DFT results

Within Boltzmann equation in PET-OMat, on a structure that the potential relaxed and DFT didn't, with Gd's mass set to 45, GdB2C in Pbam (temperature: 300, mass of: Gd, mass: 45.0) (remark: without scattering by electrons or spins; metallic, and in good metals electrons carry most of the heat; the lattice part leaves out scattering by electrons, so may be too high) is found to have a κph,b (300 K, BTE with an ML potential, modified mass for one atomic species) of 40.23 W/(m K) and a MLIP-based κph parallel to c at 300 K from the Peierls–Boltzmann equation, with one element assigned a different atomic mass of 32.23 W/(m K).